LDA on r²SCAN+rVV10 geometries gives a shorted capacitor of polar (Pca21) Hf0.5Zr0.5O2 (001) on Ti-ended TiN(111) and under Au(111) (8 cation planes thick, ordered alloy, rock-salt TiN and fcc Au strained to fit the film, abrupt single-domain model, polarization counted from cubic fluorite) (remark: not checked against measurements; an electrode reconstructed) a change in mean electron barrier of both interfaces on polarization reversal (P_up − P_down) of 0.88 eV and a ΔE (P_up state minus P_down state) of -1.80 J m-2.
PBEsol on r²SCAN+rVV10 geometries gives the W(110)/Al0.67Sc0.33N(0001)/Pt(111) capacitor, listed top to bottom, with wurtzite Al0.67Sc0.33N, short-circuited (8 cation planes thick, ordered alloy with zigzag chains of the rarer cation, fcc Pt and bcc W strained to fit the film, abrupt single-domain model) (remark: not checked against measurements; an electrode reconstructed) a change in mean electron barrier of both interfaces on polarization reversal (P_up − P_down) of -0.01 eV and a ΔE (P_up state minus P_down state) of 1.85 J m-2.